DFT (PBE) gives monoclinic VPtTe4 [P2/m] (at 2 GPa) an electronic DOS in a window of about ±0.2 eV centered on the Fermi energy of 0.581 states/eV per atom, a spin polarization P close to the Fermi level of 47.25 % and a maximum site-projected spin moment of 1.859 μ_B. rSCAN predicts that a 2D sheet of PbGeCTe (+2% biaxial strain in its plane) has an electronic DOS in a window of about ±0.2 eV centered on the Fermi energy of 0.233 states/eV per atom and a mean in-plane stress (σ_xx + σ_yy)/2 (negative in compression) of 4.420 N/m. revPBE predicts that orthorhombic CrCoB2 [Amm2] has an electronic DOS in a window of about ±0.2 eV centered on the Fermi energy of 0.803 states/eV per atom and an average electron speed at the Fermi level of 2.131 10⁵ m/s. SCAN predicts that trigonal Hg2PCl [P3m1] has an electronic DOS in a window of about ±0.2 eV centered on the Fermi energy of 0.135 states/eV per atom. DFT (PBE) predicts that orthorhombic Cr3B4 [Immm] (+2% biaxial strain in the (001) plane) has an electronic DOS in a window of about ±0.2 eV centered on the Fermi energy of 0.743 states/eV per atom, a ΔE vs. the undeformed cell of 11.94 meV/atom and an average in-plane normal stress (+ tensile, − compressive) of 11.54 GPa. DFT (PBEsol) gives Pt5InP [P4/mmm] (-1.5% biaxial strain in the (001) plane) an electronic DOS in a window of about ±0.2 eV centered on the Fermi energy of 0.208 states/eV per atom, a ΔE vs. the undeformed cell of 9.195 meV/atom and an average in-plane normal stress (+ tensile, − compressive) of -6.231 GPa. WC gives tetragonal Y2AuO4 [I4/mmm] (remark: doubtful) an electronic DOS in a window of about ±0.2 eV centered on the Fermi energy of 0.060 states/eV per atom. DFT (LDA) gives orthorhombic Fe3NiB2 [Fmm2] (-3% uniaxial strain along [001], other dimensions held) an electronic DOS in a window of about ±0.2 eV centered on the Fermi energy of 0.893 states/eV per atom, a spin polarization P close to the Fermi level of -23.49 % and a maximum site-projected spin moment of 1.873 μ_B. DFT (LDA) predicts that tetragonal TlInSb2 [P4/mmm] has an electronic DOS in a window of about ±0.2 eV centered on the Fermi energy of 0.479 states/eV per atom and an average electron speed at the Fermi level of 8.525 10⁵ m/s. DFT (r2SCAN) predicts that orthorhombic W2IrPt [Pmm2] has an electronic DOS in a window of about ±0.2 eV centered on the Fermi energy of 0.482 states/eV per atom and an average electron speed at the Fermi level of 5.522 10⁵ m/s. DFT (LDA) predicts that hexagonal Ag3Sn [P-6m2] (at 10 GPa) has an electronic DOS in a window of about ±0.2 eV centered on the Fermi energy of 0.255 states/eV per atom and an average electron speed at the Fermi level of 12.36 10⁵ m/s. MS2 predicts that ZrTiSe4 [I-4m2] has an electronic DOS in a window of about ±0.2 eV centered on the Fermi energy of 0.174 states/eV per atom.